Calculated properties

HSE06 hybrid DFT run on V_In–H complex near the a-Al₂O₃/a-In₃GaZn₂O₈ interface, 2.3 angstroms inside the In₃GaZn₂O₈ (amorphous) from interface 1 (remark: one site in one model; includes a wider rearrangement of the stack; the defect moves or rebonds away from this site; not checked against measurements) finished: H binding energy relative to interstitial H 5.3 Å into a-In₃GaZn₂O₈, positive if bound, EF at the CBM of a-In₃GaZn₂O₈ = 1.13 eV